We ran PBE0 on magnesium hafnate (R-3, no. 148) and found that its formation energy is -3.3 eV atom⁻¹.

We ran r2SCAN+rVV10 on thallium indium bromide (Tl2InBr3) (Cmcm, no. 63) and found that its formation energy is -0.9 eV atom⁻¹.

We ran DFT (r2SCAN) on niobium osmium silicide (NbOsSi) (Pnma, no. 62) and found that its formation energy is -0.6 eV atom⁻¹.

When TiNS4 (P-1, no. 2) is calculated with r2SCAN+rVV10, the formation energy is -0.7 eV atom⁻¹.

We ran DFT (r2SCAN) on lutetium cadmium titanium oxide (Lu2CdTiO6) (Pm, no. 6) and found that its formation energy is -3.2 eV atom⁻¹.

When yttrium nickelate (Pm-3m, no. 221) is calculated with PBE+U, the formation energy is -2.1 eV atom⁻¹.

We ran r2SCAN+rVV10 on LaO(O3) (Pcca, no. 54) and found that its formation energy is -1.8 eV atom⁻¹.

When intermetallic YPt2Ga (P6_3/mmc, no. 194) is calculated with DFT (PBE), the formation energy is -1.1 eV atom⁻¹.

We ran r2SCAN+rVV10 on rubidium selenide (Pnma, no. 62) and found that its formation energy is -1.3 eV atom⁻¹.

We ran r2SCAN+rVV10 on calcium bromide (P2_1/c, no. 14) and found that its formation energy is -2.3 eV atom⁻¹. Measurements on CaBr2 (Pnnm) find a formation enthalpy of -682.8 kJ/mol.

When RaYMn2O5 (P4/mmm) is calculated with DFT (r2SCAN), the formation energy is -2.8 eV atom⁻¹.

We ran DFT (r2SCAN) on chalcopyrite magnesium silicon nitride and found that its formation energy is -1.3 eV atom⁻¹.